Relaxed structures from a DFT study of Ta on Mg's site in MgZnSe2 (P-4m2)

They can include metastable forms and reference structures, such as a clean host or a free molecule. Learned potentials proposed many of the starting structures, and made any amorphous part.

A periodic cell (Mg11Se24TaZn12, charge +3), relaxed in r2SCAN+rVV10:
48
Lattice="-4.0806 -8.1612 -5.8158 4.0806 -8.1612 5.8158 -8.1612 4.0806 5.8158" pbc="T T T"
Zn -6.303 -6.15 -2.805
Se -2.079 -12.204 -1.519
Se -6.096 -8.179 -1.529
Se -2.046 -8.171 -1.501
Se -6.153 -4.097 -1.548
Se -2.088 -4.127 -1.537
Mg -4.13 -12.189 0.002
Mg -4.081 -8.173 0.044
Mg -4.129 -4.134 0.003
Ta -0.005 -0.006 0
Mg -8.112 -4.088 0.068
Se -0.016 -14.393 1.465
Se -8.12 -6.15 1.511
Se -4.07 -6.136 1.535
Se 0.015 -6.111 1.539
Se -4.109 -2.059 1.476
Se -8.14 -2.012 1.491
Se 0.006 -1.95 1.452
Se -4.083 -10.209 1.574
Se -0.011 -10.214 1.554
Zn -6.131 -9.991 2.824
Zn -2.047 -10.189 2.943
Zn -6.084 -6.093 2.915
Zn -2.044 -6.114 2.894
Zn -6.119 -2.071 2.894
Zn -10.011 -6.087 2.984
Zn -10.016 -2.087 2.987
Zn -2.232 -2.031 2.973
Se -2.026 -4.065 4.244
Se 2.157 -8.166 4.341
Se -6.107 -8.119 4.322
Se -1.978 -8.142 4.271
Se -6.132 -4.072 4.28
Se -6.108 -0.038 4.295
Se -6.239 -12.239 4.358
Mg -8.175 -0.072 5.738
Mg -8.169 -8.1 5.761
Mg -4.024 -8.139 5.778
Mg -8.133 -4.086 5.832
Mg -4.076 -4.07 5.753
Mg -4.064 -0.02 5.807
Mg -0.04 -8.144 5.878
Se -4.078 -6.094 7.314
Se -0.044 -6.075 7.341
Se -4.065 -2.063 7.335
Zn -6.101 -6.315 8.597
Zn -2.083 -6.303 8.644
Zn -6.095 -1.851 8.61

A periodic cell (Mg11Se24TaZn12, charge +1, atomic moments summing to 1.4 μB), relaxed in r2SCAN+rVV10:
48
Lattice="-4.0806 -8.1612 -5.8158 4.0806 -8.1612 5.8158 -8.1612 4.0806 5.8158" pbc="T T T"
Zn -6.171 -6.132 -2.872
Se -2.049 -12.231 -1.528
Se -6.117 -8.167 -1.523
Se -2.038 -8.162 -1.519
Se -6.135 -4.084 -1.535
Se -2.058 -4.093 -1.529
Mg -4.08 -8.166 0.011
Mg -8.15 -4.082 0.021
Mg -4.1 -4.096 0.001
Ta 0.001 -0.001 0.002
Se -0.008 -14.3 1.522
Se -4.082 -10.206 1.536
Se 0.001 -10.206 1.533
Se -8.153 -6.127 1.52
Se -4.077 -6.126 1.526
Se 0.011 -6.115 1.532
Se -8.159 -2.033 1.516
Se -4.089 -2.045 1.51
Se -0.001 -2.022 1.52
Zn -2.042 -10.2 2.909
Zn -6.127 -10.143 2.88
Zn -10.147 -6.107 2.929
Zn -6.111 -6.117 2.907
Zn -2.04 -6.117 2.898
Zn -10.154 -2.052 2.929
Zn -6.121 -2.051 2.901
Zn -2.099 -2.034 2.928
Se -6.149 -12.241 4.285
Se -6.115 -8.153 4.294
Se -2.017 -8.157 4.276
Se 2.071 -8.165 4.284
Se -6.123 -4.08 4.283
Se -2.033 -4.075 4.272
Se -6.122 -0.009 4.284
Mg -4.059 -8.162 5.796
Mg -0.012 -8.158 5.832
Mg -8.16 -8.136 5.791
Mg -8.148 -4.08 5.82
Mg -4.077 -4.078 5.792
Mg -0.012 -4.068 5.814
Mg -8.166 -0.024 5.787
Mg -4.083 -0.001 5.81
Se -4.079 -6.12 7.323
Se -0.008 -6.111 7.34
Se -4.074 -2.045 7.331
Zn -6.108 -6.18 8.683
Zn -2.056 -6.174 8.692
Zn -6.103 -1.988 8.69

A periodic cell (Mg11Se24TaZn12, charge -1, atomic moments summing to 1.3 μB), relaxed in r2SCAN+rVV10 with forces of up to 0.12 eV/Å left:
48
Lattice="-4.0806 -8.1612 -5.8158 4.0806 -8.1612 5.8158 -8.1612 4.0806 5.8158" pbc="T T T"
Zn -2.121 -10.117 -2.968
Zn -6.148 -6.131 -2.871
Zn -2.008 -6.17 -2.85
Se -2.125 -12.129 -1.647
Se -6.147 -8.171 -1.518
Se -2.039 -8.174 -1.497
Se -6.146 -4.063 -1.533
Se -2.053 -4.142 -1.502
Mg -8.187 -8.137 0.005
Mg -4.095 -8.149 -0.005
Mg -8.184 -4.06 -0.002
Mg -4.105 -4.072 0.002
Mg -0.025 -8.121 0.098
Mg -0.031 -4.105 0.082
Se 0 -10.33 1.41
Se -0.055 -1.862 1.387
Se -4.019 -10.217 1.472
Se -8.196 -6.086 1.509
Se -4.128 -6.111 1.516
Se -8.178 -2.023 1.519
Se 0.008 -14.294 1.627
Se 0.065 -6.107 1.579
Se -4.134 -2.057 1.571
Zn 1.985 -10.369 2.841
Zn -6.057 -10.18 2.815
Zn -1.974 -10.207 2.847
Zn -1.987 -6.113 2.798
Zn -6.152 -6.099 2.911
Zn -2.027 -2.038 2.881
Zn -6.163 -2.045 2.958
Se 1.817 -8.369 4.22
Se -2.082 -8.166 4.241
Se -6.15 -12.205 4.265
Se -6.127 -8.155 4.252
Se -6.169 -4.085 4.323
Se -2.069 -4.09 4.25
Se -6.161 0.017 4.312
Ta 3.896 -7.888 5.571
Mg -8.249 -8.368 5.682
Mg 0 -4.081 5.738
Mg -4.107 -8.155 5.779
Mg -0.112 -8.201 5.846
Mg -4.092 -4.088 5.802
Se -4.085 -6.134 7.338
Se -0.003 -6.112 7.317
Se -4.007 -2.033 7.26
Zn -2.041 -6.125 8.727
Zn -4.956 -2.031 9.565

A periodic cell (Mg11Se24TaZn12, charge -1, atomic moments summing to 2.3 μB), relaxed in r2SCAN+rVV10:
48
Lattice="-4.0806 -8.1612 -5.8158 4.0806 -8.1612 5.8158 -8.1612 4.0806 5.8158" pbc="T T T"
Zn -2.03 -10.199 -2.857
Zn -6.095 -6.106 -2.887
Zn -2.037 -6.113 -2.853
Se -2.023 -12.295 -1.547
Se -2.027 -8.159 -1.48
Se -6.107 -8.143 -1.493
Se -6.168 -4.065 -1.466
Se -2.072 -4.032 -1.526
Mg -4.045 -12.249 0.017
Mg -4.073 -8.171 0.036
Mg 0.01 -8.17 0.035
Mg -8.167 -8.118 -0.021
Mg -8.282 -4.072 -0.007
Mg -4.104 -4.076 0.032
Mg -0.024 -3.932 -0.02
Se -0.051 -10.305 1.428
Se -0.049 -6.035 1.43
Se -8.163 -6.105 1.542
Se -8.176 -2.045 1.543
Se 0.026 -14.363 1.59
Se -4.04 -10.213 1.562
Se -4.049 -6.128 1.564
Se -4.087 -2.055 1.575
Se 0.033 -1.95 1.581
Zn -6.105 -10.263 2.929
Zn -6.113 -6.132 2.914
Zn -6.133 -2.039 2.921
Zn -2.017 -2.007 2.911
Zn -1.989 -10.185 2.958
Zn -1.991 -6.155 2.962
Se 1.877 -8.172 3.85
Se -6.079 -8.189 4.286
Se -6.122 -4.09 4.309
Se -2.003 -4.082 4.301
Se -6.138 0.028 4.285
Se -6.328 -12.231 4.38
Se -1.865 -8.172 4.371
Mg -8.142 -8.322 5.784
Mg -3.988 -8.212 5.765
Ta 3.553 -8.155 5.75
Mg -4.055 -4.093 5.798
Mg 0.372 -8.153 5.923
Se -4.023 -6.166 7.271
Se -4.017 -2.017 7.272
Se 0.006 -6.086 7.396
Zn -6.114 -6.238 8.526
Zn -6.109 -1.948 8.531
Zn -2.042 -6.047 8.753

A periodic cell (Mg11Se24TaZn12, charge -3, atomic moments summing to 1.3 μB), relaxed in r2SCAN+rVV10:
48
Lattice="-4.0806 -8.1612 -5.8158 4.0806 -8.1612 5.8158 -8.1612 4.0806 5.8158" pbc="T T T"
Se -4.075 -6.137 -4.071
Zn -2.03 -6.153 -2.777
Zn -6.201 -6.064 -2.84
Se -2.13 -12.141 -1.592
Se -6.17 -8.128 -1.506
Se -6.218 -4.016 -1.465
Se -2.007 -8.184 -1.445
Se -2.075 -4.117 -1.435
Mg -0.096 -12.598 -0.12
Mg -4.118 -8.173 -0.019
Mg -8.299 -4.121 0.017
Mg -4.16 -4.078 0.058
Mg -0.017 -4.099 0.104
Mg -0.003 -8.168 0.151
Se -0.043 -10.422 1.378
Se 0.235 -1.916 1.351
Se -4.012 -10.218 1.501
Se -4.077 -6.157 1.539
Se -8.1 -6.148 1.537
Se -4.209 -2.069 1.549
Se 0.015 -6.116 1.559
Se -8.233 -2.088 1.56
Zn -2.002 -0.709 1.892
Zn -6.042 -10.273 2.873
Zn -1.96 -10.18 2.899
Zn -6.076 -6.155 2.946
Zn -10.169 -6.065 2.904
Zn -1.97 -6.082 2.937
Zn -6.169 -2.121 2.933
Se 1.783 -8.351 3.89
Se -2.089 -4.043 4.22
Se -6.293 -12.254 4.348
Se -6.09 -8.224 4.293
Se -1.958 -8.178 4.313
Se -6.178 -0.05 4.298
Se -6.155 -4.14 4.367
Ta 3.565 -7.952 5.706
Mg -0.093 -4.081 5.719
Mg -4.018 -8.251 5.775
Mg -4.011 -4.156 5.793
Mg -4.124 -0.038 5.817
Mg 0.213 -8.164 5.867
Se -4.087 -6.23 7.31
Se -3.991 -2.086 7.295
Se -0.082 -6.049 7.371
Zn -6.189 -6.38 8.58
Zn -2.088 -6.124 8.772
Zn -4.992 -2.097 9.588

A periodic cell (Mg11Se24TaZn12, charge -2, atomic moments summing to 0.7 μB), relaxed in r2SCAN+rVV10 with forces of up to 0.12 eV/Å left:
48
Lattice="-4.0806 -8.1612 -5.8158 4.0806 -8.1612 5.8158 -8.1612 4.0806 5.8158" pbc="T T T"
Zn -2.061 -6.199 -2.847
Zn -6.166 -6.034 -2.846
Se -2.103 -12.137 -1.572
Se -6.146 -8.116 -1.552
Se -2.011 -8.194 -1.465
Se -6.195 -4.013 -1.465
Se -2.083 -4.185 -1.449
Mg -0.074 -12.474 -0.069
Mg -4.111 -8.169 -0.025
Mg -8.277 -4.117 0.024
Mg -0.001 -8.144 0.123
Mg -4.149 -4.091 0.071
Mg -0.02 -4.118 0.105
Se 0.221 -1.903 1.336
Se -0.029 -10.372 1.423
Se -4.006 -10.213 1.503
Se -8.088 -6.156 1.524
Se -0.008 -14.367 1.62
Se -4.062 -6.164 1.55
Se 0.055 -6.124 1.586
Se -8.212 -2.086 1.56
Se -4.193 -2.072 1.569
Zn -2.001 -0.77 1.9
Zn -6.024 -10.268 2.872
Zn -1.979 -10.171 2.917
Zn -6.072 -6.155 2.944
Zn -10.151 -6.063 2.878
Zn -1.949 -6.061 2.942
Zn -6.165 -2.114 2.96
Se 1.716 -8.411 3.921
Se -2.069 -4.021 4.217
Se -6.103 -8.226 4.301
Se -1.97 -8.161 4.319
Se -6.174 -0.043 4.314
Se -6.31 -12.223 4.392
Se -6.142 -4.143 4.366
Ta 3.444 -8.046 5.569
Mg -0.091 -4.079 5.73
Mg -4.029 -8.244 5.788
Mg -3.998 -4.139 5.785
Mg -4.097 -0.04 5.799
Mg 0.093 -8.138 5.947
Se -4.074 -6.211 7.321
Se -3.977 -2.075 7.307
Se -0.081 -6.022 7.413
Zn -6.15 -6.479 8.567
Zn -2.101 -6.118 8.818
Zn -5.031 -2.039 9.565

A periodic cell (Mg11Se24TaZn12, charge -2, atomic moments summing to 1.9 μB), relaxed in r2SCAN+rVV10:
48
Lattice="-4.0806 -8.1612 -5.8158 4.0806 -8.1612 5.8158 -8.1612 4.0806 5.8158" pbc="T T T"
Zn -2.078 -6.133 -2.783
Zn -6.158 -6.05 -2.842
Se -1.985 -12.344 -1.499
Se -6.122 -8.092 -1.473
Se -2.078 -4.046 -1.454
Se -1.993 -8.205 -1.448
Se -6.213 -4.031 -1.435
Mg -4.079 -8.2 0.013
Mg -8.325 -4.112 0.031
Mg 0.002 -3.981 0.038
Mg 0.03 -8.212 0.083
Mg -4.144 -4.083 0.076
Se -0.042 -10.346 1.474
Se -4.042 -10.245 1.536
Se -0.021 -6.088 1.47
Se 0.005 -14.364 1.648
Se -8.058 -6.151 1.55
Se -3.994 -6.169 1.556
Se -8.262 -2.079 1.574
Se -4.25 -2.091 1.577
Se 0.262 -2.031 1.579
Zn -2.039 -0.836 2.005
Zn -6.097 -10.298 2.917
Zn -6.023 -6.159 2.922
Zn -6.213 -2.115 2.937
Zn -2.017 -10.188 2.962
Zn -10.056 -6.177 2.986
Zn -1.974 -6.094 3.04
Se 1.9 -8.181 3.919
Se -1.993 -4.011 4.216
Se -6.056 -8.231 4.294
Se -6.163 -0.024 4.28
Se -6.349 -12.254 4.383
Se -1.896 -8.179 4.359
Se -6.115 -4.149 4.356
Mg -3.96 -4.133 5.741
Mg -8.105 -8.361 5.813
Mg -3.983 -8.25 5.799
Ta 3.568 -8.201 5.844
Mg -0.039 -4.119 5.767
Mg -4.1 0.004 5.78
Mg 0.295 -8.182 5.928
Se -4.064 -6.186 7.282
Se -4.007 -2.062 7.263
Se -0.05 -6.07 7.401
Zn -6.12 -6.252 8.596
Zn -6.075 -1.98 8.554
Zn -2.085 -6.086 8.761

A periodic cell (Mg11Se24TaZn12, atomic moments summing to 1.9 μB), relaxed in r2SCAN+rVV10:
48
Lattice="-4.0806 -8.1612 -5.8158 4.0806 -8.1612 5.8158 -8.1612 4.0806 5.8158" pbc="T T T"
Zn -6.127 -6.118 -2.859
Zn -2 -10.198 -2.828
Zn -1.992 -6.113 -2.827
Se -2.023 -12.283 -1.517
Se -6.127 -8.159 -1.496
Se -2.022 -8.156 -1.479
Se -6.169 -4.074 -1.49
Se -2.047 -4.037 -1.506
Mg -4.064 -12.249 0
Mg -4.077 -8.161 0.016
Mg -8.257 -4.076 0.008
Mg -4.101 -4.075 0.007
Mg -0.003 -3.995 0.003
Se -4.066 -10.211 1.524
Se -0.016 -10.247 1.493
Se -8.178 -6.113 1.534
Se -4.083 -6.116 1.533
Se -0.01 -6.077 1.492
Se -8.174 -2.035 1.527
Se -4.069 -2.03 1.532
Se 0.038 -14.326 1.616
Se 0.032 -1.98 1.605
Zn -6.135 -10.187 2.854
Zn -2.029 -10.218 2.907
Zn -6.128 -6.122 2.905
Zn -2.032 -6.122 2.898
Zn -6.126 -2.034 2.897
Zn -2.054 -2.036 2.947
Se -6.191 -12.251 4.222
Se 2.056 -8.174 4.17
Se -6.124 -8.177 4.274
Se -2.003 -8.168 4.276
Se -6.127 -4.076 4.279
Se -2.025 -4.092 4.292
Se -6.14 0.018 4.272
Mg -8.15 -8.241 5.819
Mg -4.064 -8.188 5.774
Mg 0.052 -8.169 5.793
Ta 4.026 -8.151 5.806
Mg -8.14 -4.081 5.842
Mg -4.08 -4.085 5.788
Mg -4.108 0.025 5.805
Se -4.077 -6.142 7.282
Se 0.038 -6.137 7.328
Se -4.084 -2.034 7.292
Zn -6.113 -6.165 8.64
Zn -2.04 -6.143 8.65
Zn -6.115 -2.011 8.656

A periodic cell (Mg11Se24TaZn12, charge +2, atomic moments summing to 0.7 μB), relaxed in r2SCAN+rVV10:
48
Lattice="-4.0806 -8.1612 -5.8158 4.0806 -8.1612 5.8158 -8.1612 4.0806 5.8158" pbc="T T T"
Zn -6.23 -6.146 -2.86
Se -6.153 -4.096 -1.552
Se -2.052 -12.213 -1.525
Se -6.107 -8.176 -1.535
Se -2.031 -8.166 -1.509
Se -2.072 -4.114 -1.536
Mg -4.104 -12.208 -0.007
Mg -4.078 -8.168 0.018
Mg -8.144 -4.086 0.031
Mg -4.121 -4.117 -0.006
Se -0.005 -14.373 1.509
Se -4.078 -10.206 1.547
Se 0.008 -10.222 1.533
Se -8.13 -6.135 1.507
Se -4.069 -6.131 1.526
Se 0.022 -6.102 1.528
Se -4.095 -2.051 1.483
Se -8.147 -2.026 1.493
Se 0.007 -1.964 1.503
Zn -2.035 -10.202 2.91
Zn -6.122 -10.07 2.854
Zn -10.073 -6.093 2.946
Zn -6.092 -6.102 2.907
Zn -2.034 -6.112 2.888
Zn -10.088 -2.074 2.944
Zn -6.117 -2.058 2.891
Zn -2.153 -2.037 2.933
Se -6.209 -12.237 4.28
Se -1.974 -8.155 4.258
Se 2.148 -8.169 4.273
Se -6.099 -8.134 4.304
Se -6.122 -4.073 4.277
Se -2.024 -4.069 4.253
Se -6.115 -0.019 4.281
Mg -4.021 -8.155 5.773
Mg 0 -8.154 5.838
Mg -8.151 -8.135 5.772
Mg -8.132 -4.082 5.826
Mg -4.071 -4.07 5.767
Mg -8.168 -0.035 5.756
Mg -4.072 -0.007 5.798
Se -4.073 -6.112 7.301
Se -0.023 -6.098 7.325
Se -4.062 -2.046 7.324
Zn -6.093 -6.251 8.635
Zn -2.069 -6.229 8.661
Zn -6.09 -1.92 8.65
Ta -4.075 -4.088 11.622

A periodic cell (Mg11Se24TaZn12, atomic moments summing to 1.9 μB), relaxed in r2SCAN+rVV10:
48
Lattice="-4.0806 -8.1612 -5.8158 4.0806 -8.1612 5.8158 -8.1612 4.0806 5.8158" pbc="T T T"
Zn -2.077 -6.145 -2.95
Zn -6.122 -6.137 -2.936
Se -2.081 -4.103 -1.557
Se -2.02 -12.282 -1.503
Se -6.137 -8.171 -1.532
Se -2.047 -8.163 -1.526
Se -6.159 -4.111 -1.534
Mg -4.093 -8.188 -0.007
Mg -0.005 -8.203 0.001
Mg -8.238 -4.092 -0.036
Mg -4.111 -4.107 -0.015
Ta -0.009 -0.333 0.201
Se -0.021 -14.374 1.45
Se -4.067 -10.221 1.517
Se 0.008 -10.245 1.521
Se -0.014 -6.165 1.518
Se -8.163 -6.125 1.508
Se -4.078 -6.142 1.514
Se -8.191 -2.06 1.499
Se -4.11 -2.059 1.507
Se -0.011 -2.3 1.719
Zn -6.129 -10.197 2.876
Zn -2.028 -10.226 2.904
Zn 2.042 -10.193 2.91
Zn -6.116 -6.127 2.889
Zn -2.046 -6.15 2.907
Zn -6.158 -2.054 2.881
Zn -10.114 -6.141 2.983
Zn -2.153 -2.077 2.973
Se -6.239 -12.216 4.287
Se -6.107 -8.165 4.267
Se -2.005 -8.191 4.29
Se 2.133 -8.144 4.293
Se -6.14 -4.088 4.273
Se -2.071 -4.13 4.32
Se -6.147 -0.002 4.261
Mg -8.13 -8.211 5.803
Mg -4.065 -8.18 5.791
Mg 0.06 -8.168 5.803
Mg -4.116 -4.102 5.824
Mg 0 -4.098 5.812
Mg -8.194 -0.091 5.759
Mg -4.111 -0.002 5.794
Se -4.097 -6.149 7.329
Se -0.017 -6.136 7.34
Se -4.088 -2.039 7.31
Zn -2.064 -6.099 8.714
Zn -6.116 -2.043 8.698

A periodic cell (Mg11Se24TaZn12, charge -1, atomic moments summing to 1.4 μB), relaxed in r2SCAN+rVV10:
48
Lattice="-4.0806 -8.1612 -5.8158 4.0806 -8.1612 5.8158 -8.1612 4.0806 5.8158" pbc="T T T"
Zn -6.143 -7.334 -3.792
Se -6.171 -4.17 -1.581
Se -2.025 -12.244 -1.514
Se -6.11 -8.226 -1.463
Se -2.009 -8.135 -1.526
Se -2.056 -4.047 -1.49
Mg -4.2 -4.06 -0.054
Mg -8.153 -4.05 -0.071
Mg -4.059 -8.159 0.007
Mg -8.161 -8.121 -0.014
Mg -0.006 -4.036 -0.004
Mg -4.055 -12.251 0.073
Ta -0.317 0.114 0.187
Se -0.066 -10.175 1.515
Se -8.139 -6.08 1.515
Se -4.032 -6.099 1.511
Se -0.006 -6.076 1.514
Se -4.055 -2.071 1.548
Se -8.085 -2.037 1.517
Se 0.163 -14.111 1.575
Se -4.061 -10.18 1.562
Se 0.008 -2.023 1.579
Zn -6.114 -10.212 2.926
Zn -10.139 -6.108 2.926
Zn -6.074 -6.091 2.871
Zn -10.066 -1.991 2.919
Zn -6.07 -2.034 2.899
Zn -2.058 -10.262 3.049
Zn -2.026 -6.17 2.951
Zn -2.049 -2.097 2.987
Se 2.01 -8.169 4.127
Se -1.928 -8.171 4.348
Se -6.059 -8.126 4.255
Se -6.101 -4.072 4.303
Se -2.008 -4.143 4.337
Se -6.137 0.013 4.301
Se -6.305 -12.196 4.413
Mg -4.01 -8.166 5.794
Mg -8.093 -8.1 5.775
Mg -8.142 -4.054 5.828
Mg -4.061 -4.083 5.828
Mg 0.191 -8.108 5.921
Se -4.12 -6.137 7.325
Se -4.055 -2.012 7.319
Se -0.143 -6.064 7.43
Zn -6.169 -6.196 8.634
Zn -6.099 -1.991 8.653
Zn -2.137 -6.058 8.782

A periodic cell (Mg11Se24TaZn12, charge -2, atomic moments summing to 0.7 μB), relaxed in r2SCAN+rVV10 with forces of up to 0.11 eV/Å left:
48
Lattice="-4.0806 -8.1612 -5.8158 4.0806 -8.1612 5.8158 -8.1612 4.0806 5.8158" pbc="T T T"
Zn -6.158 -7.201 -3.892
Zn -2.085 -10.097 -2.958
Se -2.156 -12.078 -1.576
Se -6.156 -8.167 -1.568
Se -6.199 -4.126 -1.58
Se -2.023 -8.162 -1.461
Se -2.074 -4.156 -1.444
Mg -0.103 -12.384 -0.071
Mg -4.124 -12.199 0.018
Mg -8.168 -8.121 -0.012
Mg -4.132 -8.118 -0.028
Mg -8.171 -4.047 -0.049
Mg -4.236 -4.048 -0.04
Mg -0.017 -8.098 0.126
Mg -0.041 -4.073 0.112
Se -0.093 -10.295 1.433
Se -0.03 -1.861 1.442
Se -4.046 -10.141 1.531
Se -8.175 -6.073 1.519
Se -4.12 -6.088 1.526
Se -8.104 -2.041 1.545
Se 0.203 -14.231 1.598
Se 0.038 -6.08 1.606
Se -4.106 -2.05 1.563
Zn -6.069 -10.233 2.9
Zn -6.138 -6.107 2.924
Zn -2.01 -6.138 2.857
Zn -2.022 -2.075 2.925
Zn -2.026 -10.233 3.006
Zn -10.082 -2.091 2.978
Zn -6.1 -2.045 2.957
Se 1.749 -8.446 4.038
Se -6.134 -8.156 4.287
Se -2.006 -8.142 4.323
Se -2.089 -4.11 4.301
Se -6.183 0.01 4.347
Se -6.313 -12.181 4.442
Se -6.159 -4.082 4.352
Ta 3.484 -7.886 5.65
Mg -4.067 -8.185 5.789
Mg 0.058 -8.075 5.948
Mg -4.102 -4.074 5.862
Se -4.141 -6.164 7.34
Se -4.018 -2 7.321
Se -0.222 -6 7.421
Zn -6.231 -6.463 8.558
Zn -2.18 -6.062 8.849
Zn -5.07 -1.99 9.589

A periodic cell (Mg11Se24TaZn12, charge -2, atomic moments summing to 1.8 μB), relaxed in r2SCAN+rVV10:
48
Lattice="-4.0806 -8.1612 -5.8158 4.0806 -8.1612 5.8158 -8.1612 4.0806 5.8158" pbc="T T T"
Zn -6.107 -6.814 -3.525
Zn -2.126 -10.073 -2.975
Se -2.18 -12.057 -1.624
Se -6.207 -4.18 -1.605
Se -6.18 -8.246 -1.527
Se -2.025 -8.155 -1.46
Se -2.034 -4.079 -1.431
Mg -0.119 -12.469 -0.153
Mg -8.188 -4.055 -0.068
Mg -4.214 -4.069 -0.075
Ta -0.388 -15.899 0.01
Mg -4.125 -8.156 -0.017
Mg -0.021 -8.126 0.133
Mg -0.021 -4.067 0.128
Se -0.064 -10.337 1.399
Se -0.076 -1.845 1.432
Se -4.084 -10.201 1.508
Se -8.197 -6.065 1.514
Se -4.142 -6.102 1.494
Se -4.114 -2.066 1.537
Se -8.123 -2.04 1.527
Se 0.035 -6.094 1.592
Se 0.199 -14.101 1.768
Zn 1.939 -10.393 2.786
Zn -2.024 -6.173 2.81
Zn -2.022 -10.303 2.913
Zn -6.108 -10.227 2.899
Zn -6.149 -6.099 2.912
Zn -2.048 -2.122 2.902
Zn -6.11 -2.047 2.941
Zn -10.004 -2.033 3.079
Se 1.829 -8.397 4.143
Se -2.07 -8.207 4.245
Se -6.127 -8.146 4.264
Se -2.122 -4.154 4.278
Se -6.172 -4.078 4.335
Se -6.174 0.003 4.333
Se -6.293 -12.217 4.388
Mg -4.085 -8.173 5.776
Mg -0.017 -8.176 5.813
Mg -0.047 -4.059 5.765
Mg -4.123 0.018 5.849
Mg -4.121 -4.083 5.857
Se -4.115 -6.163 7.334
Se -0.158 -6.103 7.306
Se -4.066 -2.03 7.339
Zn -2.128 -6.083 8.811
Zn -5.087 -2.045 9.642

A periodic cell (Mg11Se24TaZn12, charge -1, atomic moments summing to 1.3 μB), relaxed in r2SCAN+rVV10 with forces of up to 0.22 eV/Å left:
48
Lattice="-4.0806 -8.1612 -5.8158 4.0806 -8.1612 5.8158 -8.1612 4.0806 5.8158" pbc="T T T"
Zn -6.15 -7.269 -3.83
Se -6.21 -4.162 -1.559
Se -2.051 -12.248 -1.498
Se -6.124 -8.189 -1.504
Se -2.019 -8.156 -1.472
Se -2.087 -4.06 -1.467
Mg 0.015 -8.157 0.05
Mg -8.159 -8.108 -0.02
Mg -4.101 -8.146 0.015
Mg -8.184 -4.051 -0.03
Mg -4.236 -4.054 -0.033
Mg -0.036 -4.003 0.025
Mg -4.09 -12.235 0.077
Se -0.098 -10.228 1.509
Se -8.154 -6.088 1.542
Se -4.061 -6.095 1.533
Se -0.034 -6.066 1.512
Se 0.19 -14.204 1.575
Se -4.088 -10.17 1.571
Se -4.086 -2.061 1.564
Se -8.108 -2.041 1.558
Se 0.008 -1.978 1.579
Zn -6.13 -10.215 2.942
Zn -10.17 -6.098 2.941
Zn -6.096 -6.103 2.907
Zn -6.093 -2.034 2.935
Zn -2.043 -6.158 2.961
Zn -2.052 -2.076 2.97
Zn -10.089 -2.029 2.981
Zn -2.076 -10.263 3.054
Se 1.91 -8.193 4.046
Se -6.086 -8.141 4.285
Se -6.116 -4.077 4.33
Se -2.031 -4.119 4.331
Se -6.161 0.018 4.331
Se -6.332 -12.194 4.431
Se -1.956 -8.167 4.353
Mg -8.127 -8.179 5.805
Mg -4.028 -8.185 5.812
Mg -4.073 -4.081 5.842
Mg 0.154 -8.098 5.941
Ta 3.639 -8.07 5.885
Se -4.128 -6.146 7.333
Se -4.068 -2.001 7.323
Se -0.182 -6.045 7.436
Zn -6.193 -6.272 8.604
Zn -6.122 -1.946 8.646
Zn -2.158 -6.063 8.815

A periodic cell (Mg11Se24TaZn12, charge -3, atomic moments summing to 1.3 μB), relaxed in r2SCAN+rVV10:
48
Lattice="-4.0806 -8.1612 -5.8158 4.0806 -8.1612 5.8158 -8.1612 4.0806 5.8158" pbc="T T T"
Zn -6.208 -7.187 -3.844
Zn -2.123 -10.062 -2.947
Se -2.201 -12.052 -1.606
Se -6.198 -4.123 -1.568
Se -6.18 -8.188 -1.51
Se -2.012 -8.127 -1.457
Se -2.042 -4.098 -1.428
Mg -0.144 -12.541 -0.121
Mg -8.197 -4.052 -0.073
Mg -8.195 -8.139 0.026
Mg -4.126 -8.115 -0.024
Mg -4.215 -4.03 -0.049
Mg -0.019 -8.149 0.143
Mg -0.024 -4.07 0.118
Se -0.124 -10.376 1.375
Se -0.051 -1.871 1.445
Se -4.072 -10.14 1.533
Se -8.196 -6.066 1.526
Se -4.13 -6.078 1.52
Se -8.064 -2.048 1.529
Se -4.093 -2.023 1.539
Se 0.021 -6.099 1.585
Se 0.233 -14.174 1.759
Zn -6.1 -10.245 2.92
Zn -2.016 -6.158 2.858
Zn -6.149 -6.109 2.926
Zn -2.032 -2.06 2.917
Zn -6.068 -2.033 2.947
Zn -2.023 -10.247 2.975
Zn -9.993 -2.019 3.012
Se 1.857 -8.48 4.019
Se -6.133 -8.154 4.285
Se -1.968 -8.164 4.308
Se -6.163 -4.076 4.348
Se -2.115 -4.112 4.284
Se -6.177 0.022 4.337
Se -6.322 -12.2 4.424
Mg -4.042 -8.204 5.753
Ta 3.57 -7.772 5.809
Mg -0.063 -4.025 5.817
Mg 0.213 -8.055 5.869
Mg -4.11 -4.094 5.868
Se -4.15 -6.2 7.299
Se -4.061 -2.028 7.343
Se -0.27 -6 7.37
Zn -6.259 -6.405 8.524
Zn -2.201 -6.028 8.815
Zn -5.13 -2.047 9.624
